Computed values

| Crystal | Space group | System | Functional | Result |
|---|---|---|---|---|
| monoclinic strontium metaniobate | - | - | r²SCAN | net magnetization 0.00 μ_B/atom |
| Nb6O | Fddd | - | GGA-PBEsol | G 68 GPa; modulus of elasticity in tension 185 GPa |
| CsBeSiH5 | C2/m | - | r²SCANh | net magnetization 0.00 μ_B/atom |
| ZnScInSnO6 | R3 | - | r²SCAN | compression modulus 186 GPa |
| ScHf5N5 | C2/m | - | r²SCAN | G 143 GPa; modulus of elasticity in tension 357 GPa |
| Mg5InAl9Te20 | I-4 | (120) surface | r²SCAN+rVV10 | specific surface energy 0.56 J/m2 |
| LiCuGa2O4 | P-3m1 | - | r²SCAN | compression modulus 151 GPa |
| ordered Hf0.5Ti0.5Fe | P4/mmm | - | GGA-PBEsol | formation energy per atom -0.35 eV atom⁻¹ |
| Re4CN | P-6m2 | - | GGA-PBEsol | compression modulus 429 GPa |
| ordered Mg0.5Zn0.5O | R-3m | - | r²SCAN | average volume per atom 9.5 Å³ per atom |
| Ru3Ge(001) surface | P4/mmm | - | r²SCAN | work function Φ 4.61 eV |
| BeSi3As2 | P-4m2 | - | r²SCAN | average volume per atom 19.4 Å³ per atom |